First-principles data

Formula; Space group; Functional; Remark; Result
Ca2Au3Ga4Sb; P-4m2; r²SCAN; -; Fermi-level density of states 0.31 per eV per atom
TiNb; P21/m; r²SCAN; -; "Ti 3d partial density of states at the Fermi level per eV per Ti atom 1.18; Nb 4d partial density of states at the Fermi level per eV per Nb atom 0.90"
SeF; P1; r2SCAN+rVV10 shifted to the HSE06 gap; -; "refractive index (589 nm, 31° from c) 2.10; 589 nm refractive index along an indicatrix axis inclined at 38° to b 2.27; refractive index n at 4° from [100] (λ = 589 nm) 2.75"
NaPrO2; I41/amd; HSE06; 4f levels left out; calculated lowest direct bandgap 4.78 eV